Simulation summary

r2SCAN meta-GGA predicts that Ba2BiNiO6 [Fm-3m] has a volume of 13.6 Å³/atom.
r2SCAN meta-GGA predicts that MgTiIr2Sb2 [P-4m2] has a theoretical band gap of 0.00 eV.
DFT (PBE) gives CsSSe3Ti2 [R-3m] a formation energy of -1.28 eV/atom.
In the lab, MoB2 (hexagonal, P6/mmm) shows a formation enthalpy of -96.3 kJ/mol (298 K). r2SCAN+rVV10 predicts that β-molybdenum diboride [R-3m] has a formation energy of -0.46 eV/atom.
r2SCAN meta-GGA gives a (001)-oriented Mo7N12W surface [Cm] a surface energy of 2.34 J/m2.
Our DFT code (PBEsol) predicts that Al2O3: the α-Al2O3(0001) surface with 2 Cl and 2 H added, and 1 O removed, structure a7515f has an energy from the start of 0.29 eV.
Our DFT code (PBEsol) gives Si: the Si(001) surface with 1 P and 1 H added, and 3 Si removed, structure 4d7854 an energy from the start of -2.32 eV.
HSE06 hybrid DFT predicts that F4LiTl [I41/a] has a theoretical band gap of 4.82 eV.
Our DFT code (r2SCAN) gives GaP grown in a hydrogen ambient (10^−1 bar, 1000 °C, anion share 0.35) with Be at a doping level of 10^19.3 cm⁻³ and given a post-growth anneal at 475 °C (remark: in holes, at the solubility limit) a log10 of the doping limit per cm³ of 20.22.
VASP (PBEsol) predicts that SnSe, doped with 10^19.6 cm⁻³ Na, grown at 300 °C with anion share 1 has a log10 of the holes per cm³ of 19.71 and a supersaturation of -0.207 eV.
a learned potential, on slabs that it relaxed and DFT didn't gives Ca2H3Br [P-3m1] (face: (0 0 1)) a mean surface energy of the equilibrium shape, from slabs that a learned potential relaxed and DFT didn't of 0.52 J/m², a share of the equilibrium shape on its main form of face, from slabs that a learned potential relaxed and DFT didn't of 52 %, a flatness of the equilibrium shape, from slabs that a learned potential relaxed and DFT didn't of 1, an elongation of the equilibrium shape, from slabs that a learned potential relaxed and DFT didn't of 1.08, a sphericity of the equilibrium shape, from slabs that a learned potential relaxed and DFT didn't of 0.92 and a share of the equilibrium shape on {001}, from slabs that a learned potential relaxed and DFT didn't of 11 %.
r2SCAN meta-GGA predicts that Al5CuMo2 [P-4m2] has a density of 5.63 g/cm³, an energy above competing phases of -18 meV/atom, a cohesive energy of 4.50 eV/atom and a states at Fermi level of 0.05 per eV per atom.